First-principles data

[r²SCAN molecular dynamics] amorphous SiO2 with 1.4 free OH per nm², one impact of a neutral 50 eV Ar atom, incident at 55° from the normal, on a line that passes 1.36 Å from O 3.6 Å below the top and 1.60 Å from O 4.2 Å below the top, slab at 0 K, depths below the host's highest atom, negative above it (remark: the total energy wasn't well conserved; one trajectory, not a mean; a learned potential made the glass): slab KE at t = 508.3 fs = 7.26 eV